Calculations on Cs3F2Cl (P-3m1) with PET-MAD-S 1.6 (machine-learned potential) yield an elastic stiffness c44 of 14.57 GPa, a Hill-averaged Poisson ratio of 0.301, an aggregate compressional wave velocity V_P of 2.825 km s⁻¹, a transverse sound velocity v_t of the polycrystalline aggregate of 1.508 km s⁻¹ and a Debye temperature from elastic constants of 158.8 K.